Formula, Space group, Case, Method, Remark, Result
GaBP2, R3m, "Si substituting for Ga, under +1% of biaxial strain in the (0001) plane ({111} on the underlying cubic axes), 1 in 7", GGA-PBE, doubtful, substitution energy 0.68 eV
zinc-blende ZnS(110) surface, -, thickness t = 3.8 Å, GGA-PBEsol, -, mean distance to the nearest neighbour 2.238 Å; distance between the film's outermost nuclei 2.211 Å; shortest distance between two atoms 2.238 Å
ordered SbSn₁.₇₅Ge₀.₂₅, "P2, monoclinic", -, GGA-PBEsol, -, volume 26.6 Å³/atom
SrBiS₂F, -, "neutral point defect v_S (5-fold site) in a sheet, cell size N_atoms = 20", optB86b-vdW, doubtful, work function 4.32 eV
InGaSSe, "R3m, rhombohedral", "free-standing 2D crystal, 1 monolayer", LDA, -, cleavage energy 0.17 J/m2
SnSi₂Ge₃, "P3m1, trigonal", -, PET-OMAD-S (machine-learned potential), -, elastic constant C44 30.98 GPa
LaYGeI₂, "R3m, rhombohedral", "free-standing 2D crystal, N = 3 layers", PBE+D3(BJ), doubtful: the gap is so narrow that the bands may be crossed or inverted, calculated smallest direct gap 0.191 eV
MgZnSn2O6, R3, -, LDA, -, bulk modulus 171 GPa
Ta₃V₃B₄, "P2/m, monoclinic", -, PET-OMAD-S (machine-learned potential), -, shear modulus (Hill average) 174.3 GPa; Young's modulus (Hill average) 422.1 GPa; Poisson's ratio (Hill average) 0.211
Si₇C, "R3, rhombohedral", -, PET-OMat-S (machine-learned potential), -, formation energy 0.27 eV/atom
HfPtS₂Te₂, -, free-standing 2D crystal, HSEsol, doubtful, electron affinity 4.45 eV
Sn₂GeSiO₈, "C2, monoclinic", "neutral point defect Geᵢ, vs. pure elements, 24 atoms/cell", GGA-PBEsol, -, formation energy 0.73 eV